Within HSE06 on r2SCAN geometries, an O atom (bonded to 1 In and 3 Zn; 2.94 Å from the defect) at an O vacancy (charge 0; the missing O was bonded to 2 In and 2 Zn; nearest metals In at 2.0 Å, Zn at 2.0 Å, Zn at 2.1 Å, In at 2.4 Å and Zn at 3.4 Å) in amorphous In-Zn oxide (In:Zn = 1:2) (remark: such values missed their lab check; a learned potential made the glass; it may ionize in a larger cell) is found to have a quadrupole coupling C_Q of ¹⁷O of -4.38 MHz.